Calculated properties

MACE-MPA-0 (machine-learned potential) predicts that monoclinic Ge2IrLaMg (space group C2) has a GH of 46.56 GPa, a polycrystalline Young's modulus (Hill) of 117.8 GPa, an ω_max(Γ) of the simulation cell of 320.3 cm-1, a relative energy E_rel (reference: I-4m2 ordering) of -7.752 meV per atom, a Hill-averaged Poisson ratio of 0.265 and a longitudinal wave velocity of the polycrystalline aggregate of 4.199 km s⁻¹. rev-vdW-DF2 predicts that rhombohedral Bi4O3Te3 (space group R3m) has a harmonic mean of the directional hole effective masses of 0.190 m₀.